DFT results

At the DFT-HSE06 level, Be$_2$PN$_3$ (space group No. 36) shows a net magnetization of 0.0 μB per atom.